DFT results

[r²SCAN] Ca3LaCr2Ti2O12 (P1): incompressibility = 194 GPa